DFT results

the reaction SiBr4* → SiBr3* + Br* on Si-terminated tetragonal MoSi2(112); RPBE//rev-vdW-DF2 (remark: not checked against measurements); reaction energy for separately adsorbed reactants and products: -1.53 eV